Simulation summary

crystal; case; method; remark; static dielectric constant perpendicular to c at fixed strain; static dielectric constant along c at fixed strain
wurtzite GaN with Sc on 33.3% of the cation sites; (0001) film at -2% biaxial strain, one quasi-random Ga32Sc16N48 cell; r2SCAN meta-GGA; not checked against measurements; 10.38; 12.15
hexagonal wurtzite Al₀.₇₅Sc₀.₂₅N having Be on 18.8% of its cation sites and compensating vacancies on 6.25% of its N sites; zero stress, one Al₂₇Sc₁₂Be₉N₄₅ special quasirandom structure (SQS); GGA-PBEsol; -; 9.97; 15.28
In-doped wurtzite ZnO with In on 4.17% of cation sites and charge-compensating vacancies on 2.08% of cation sites; zero stress, one Zn₄₅In₂O₄₈ special quasirandom structure (SQS); HSE06 hybrid DFT; not checked against measurements; 8.29; 9.76
wurtzite-structure GaN containing 16.7 at.% calcium and 16.7 at.% titanium relative to total cations; (0001) film, +2% biaxial strain, one Ga₃₂Ca₈Ti₈N₄₈ SQS; r2SCAN meta-GGA; not checked against measurements; 12.51; 14.53
wurtzite-structure AlN containing 12.5 at.% zinc and 12.5 at.% titanium relative to total cations; zero stress, one Al₃₆Zn₆Ti₆N₄₈ special quasirandom structure (SQS); GGA-PBEsol; -; 10.01; 12.97
wz-GaN with a cation-site Sc concentration of 20.8%; zero stress, one Ga₃₈Sc₁₀N₄₈ special quasirandom structure (SQS); GGA-PBEsol; not checked against measurements; 10.85; 12.71
wurtzite AlN with Ga on 83.3% of the cation sites; stress-free, one quasi-random Ga40Al8N48 cell; r2SCAN+rVV10; -; 9.21; 10.23
wurtzite AlN with Sc on 33.3% of the cation sites; (0001) film at +2% biaxial strain, one quasi-random Al32Sc16N48 cell; r2SCAN+rVV10; not checked against measurements; 9.71; 14.95
wurtzite Al0.83Sc0.17N with Y on 12.5% of the cation sites; stress-free, one quasi-random Al34Sc8Y6N48 cell; HSE06 hybrid DFT; -; 9.41; 12.68
wurtzite GaN with Sr on 12.5% of the cation sites and Ti on 12.5% of the cation sites; stress-free, one quasi-random Ga36Sr6Ti6N48 cell; DFT-LDA; not checked against measurements; 12.33; 13.94
wurtzite-structure GaN containing 16.7 at.% magnesium and 16.7 at.% hafnium relative to total cations; (0001) film, +2% biaxial strain, one Ga₃₂Mg₈Hf₈N₄₈ SQS; r2SCAN meta-GGA; not checked against measurements; 10.77; 13.57
Si-doped wurtzite AlN with Si on 6.25% of cation sites and charge-compensating vacancies on 2.08% of cation sites; (0001) film, +3% biaxial strain, one Al₄₄Si₃N₄₈ SQS; r2SCAN meta-GGA; not checked against measurements; 8.53; 9.98
wz-AlN with a cation-site Y concentration of 8.33%; (0001) film, -3% biaxial strain, one Al₄₄Y₄N₄₈ SQS; DFT-LDA; not checked against measurements; 8.50; 9.97
wurtzite-structure AlN containing 12.5 at.% calcium and 12.5 at.% zirconium relative to total cations; zero stress, one Al₃₆Ca₆Zr₆N₄₈ special quasirandom structure (SQS); DFT-LDA; -; 10.06; 13.00
wurtzite Al0.67Sc0.33N with La on 16.7% of the cation sites; (0001) film at -1% biaxial strain, one quasi-random Al24Sc16La8N48 cell; r2SCAN+rVV10; not checked against measurements; 13.59; 16.35
Zr-doped wurtzite Al₀.₇₅Sc₀.₂₅N with Zr on 6.25% of cation sites and charge-compensating vacancies on 2.08% of cation sites; (0001) film, +3% biaxial strain, one Al₃₂Sc₁₂Zr₃N₄₈ SQS; GGA-PBEsol; "not checked against measurements; linear only in small fields"; 10.67; 20.56
wurtzite Al0.75Sc0.25N with Hf on 12.5% of the cation sites and compensating vacancies on 4.17% of the cation sites; stress-free, one quasi-random Al28Sc12Hf6N48 cell; DFT-LDA; -; 10.38; 18.65
wz-GaN with a cation-site Lu concentration of 33.3%; zero stress, one Ga₃₂Lu₁₆N₄₈ special quasirandom structure (SQS); HSE06 hybrid DFT; not checked against measurements; 10.16; 12.75
wz-GaN with a cation-site Lu concentration of 16.7%; (0001) film, 0% biaxial strain, one Ga₄₀Lu₈N₄₈ SQS; r2SCAN+rVV10; not checked against measurements; 10.06; 11.68
wz-AlN with a cation-site B concentration of 16.7%; (0001) film, +2% biaxial strain, one Al₄₀B₈N₄₈ SQS; DFT-LDA; not checked against measurements; 9.49; 10.50
wurtzite AlN with Mg on 8.33% of the cation sites and Si on 8.33% of the cation sites; (0001) film at -3% biaxial strain, one quasi-random Al40Mg4Si4N48 cell; GGA-PBEsol; not checked against measurements; 8.04; 9.45
wurtzite-structure GaN containing 12.5 at.% calcium and 12.5 at.% titanium relative to total cations; zero stress, one Ga₃₆Ca₆Ti₆N₄₈ special quasirandom structure (SQS); GGA-PBEsol; not checked against measurements; 11.94; 13.74
wz-GaN with a cation-site Sc concentration of 25%; (0001) film, -2% biaxial strain, one Ga₃₆Sc₁₂N₄₈ SQS; r2SCAN meta-GGA; not checked against measurements; 10.08; 11.74
Zn/O co-substituted wurtzite Al₀.₆₇Sc₀.₃₃N (4.17% of cation sites Zn, 4.17% of anion sites O); zero stress, one Al₃₀Sc₁₆Zn₂N₄₆O₂ special quasirandom structure (SQS); r2SCAN+rVV10; -; 9.44; 14.38